First-principles data

Formula; Symmetry; System; Functional; Remark; Energy of the lowest plasmon for the best-conducting or the mean polarisation [eV]
LiCaAg2SnBi; No. 115; -; r2SCAN, for the best-conducting or the mean polarisation; above a zero of ε1 at 2.01 eV that is too damped to count; 10.68
Y5ZrN4F4; No. 166; -; r2SCAN+D4, for the best-conducting or the mean polarisation; -; 2.74
LiCuMn5Te8; P3m1; wavelength: 633, thickness: 10; r2SCAN, for the best-conducting or the mean polarisation; above a zero of ε1 at 1.58 eV that is too damped to count; 16.14
SrCa2LaIr; No. 123; -; r2SCAN, for the best-conducting or the mean polarisation; above a zero of ε1 at 1.19 eV that is too damped to count; 9.63